Task: estimate the vdW-DF2 result for a (110) slab of tetragonal Fe₂MnNiPt₂ in P4/mmm (7.6 Å slab) (remark: not the ground state; doubtful: it includes the strain energy of another functional's geometry).
Answer: surface energy 1.37 J/m2

Task: estimate the rev-vdW-DF2 result for a (110) slab of tetragonal Ge₂MoSi₄W₂ in I4mm (9.1 Å slab) (remark: doubtful: it includes the strain energy of another functional's geometry).
Answer: surface energy 2.26 J/m2